compound & case & theory & remark & on-site IFC of Mo (softest axis) [eV/Å²] & intermediate principal value of the onsite force-constant tensor Φ$_{ii}$ of the molybdenum atom [eV/Å²] & Mo self-force constant along the stiffest principal axis [eV/Å²] \\
\hline
c-boron nitride & Mo$_{i}$ defect, electrically neutral & HSE06 & from a small supercell, whose images affect the defect strongly & 69.9 & 73.6 & 80.8 \\